Calculated properties

With r2SCAN meta-GGA, we obtain for Y6NiS4 (Cmcm) a site-projected magnetic moment of Ni of 0.07 Bohr magnetons.
Calculations on Co3 Ni1 Ti4 (R-3m) with r2SCAN meta-GGA yield a site-projected magnetic moment of Ni of -0.58 Bohr magnetons.
With r2SCAN meta-GGA, we obtain for Cr1 Fe2 Ni2 (P-1) a site-projected magnetic moment of Cr of -2.77 Bohr magnetons.
With r2SCAN meta-GGA, we obtain for Fe8 Zn1 (I4/mmm) a site-projected magnetic moment of Zn of -0.10 Bohr magnetons.
With r2SCAN meta-GGA, we obtain for Fe1 Ir3 (I4/mmm) a site-projected magnetic moment of Fe of 3.22 Bohr magnetons.
Calculations on filled skutterudite LaCo4Sb12 with r2SCAN meta-GGA yield a site-projected magnetic moment of La of 0.19 Bohr magnetons and a site-projected magnetic moment of Co of 0.74 Bohr magnetons.
With r2SCAN+rVV10, we obtain for C20H28Cl2CoN8O12 (P-1) a site-projected magnetic moment of Co of 2.57 Bohr magnetons.
With r2SCAN+U, we obtain for double perovskite Eu2NiMnO6 a site-projected magnetic moment of Eu of 6.00 Bohr magnetons, a site-projected magnetic moment of Ni of 1.63 Bohr magnetons and a site-projected magnetic moment of Mn of 2.73 Bohr magnetons.
Calculations on Bi1 Ca4 Ir1 (C2/c) with r2SCAN meta-GGA yield a site-projected magnetic moment of Ir of 0.03 Bohr magnetons.
Calculations on Gd2W3O12 (C2/c) with r2SCAN meta-GGA yield a site-projected magnetic moment of Gd of 6.88 Bohr magnetons.
With r2SCAN meta-GGA, we obtain for ScNbSn (P4/nmm) a site-projected magnetic moment of Sc of 0.23 Bohr magnetons and a site-projected magnetic moment of Nb of 0.10 Bohr magnetons.
With r2SCAN+U, we obtain for Cs2PdPu3O12 (R-3) a site-projected magnetic moment of Pd of 0.05 Bohr magnetons and a site-projected magnetic moment of Pu of 1.97 Bohr magnetons.